{"compound": "SrRhBi", "space_group": "P21/m", "method": "TM", "density of states within about 0.2 eV of the Fermi level [states/eV per atom]": 0.498}
{"compound": "Ti3Mo3Al2", "space_group": "R32", "system": "(10-10) surface, 8.1 Å film", "method": "HISS", "density of states within about 0.2 eV of the Fermi level [states/eV per atom]": 0.544}
{"compound": "MgZrAg(100) surface", "space_group": "P4/nmm", "system": "11.5 Å film", "method": "r²SCAN+SOC", "density of states within about 0.2 eV of the Fermi level [states/eV per atom]": 0.596}
{"compound": "Zr2Ta3Ge4(010) surface", "space_group": "P21/c", "system": "6.9 Å film", "method": "r2SCAN", "density of states within about 0.2 eV of the Fermi level [states/eV per atom]": 0.616}